## MgZnO2 (Pmn21)
SevenNet-l3i5 (machine-learned potential) results
formation energy: -2.0 eV per atom

## KMnI₃ (P6₃/mmc)
DFT (PBE) results
lowest optical phonon at the zone centre (negative if imaginary): -27.91 cm⁻¹